DFT results

With r²SCAN, we obtain for intermetallic Ca2AuPb (P4/mmm, no. 123) a phonon contribution to the resistivity at T = 300 K along the best-conducting axis of 12.06 μΩ-cm. Calculations on RbSnF3 (Pmmn) with r²SCAN yield a calculated density of 3.99 g/cm³, an E_hull (compound itself excluded from the hull) of 2 meV/atom and a cohesive energy Ec of 4.03 eV per atom.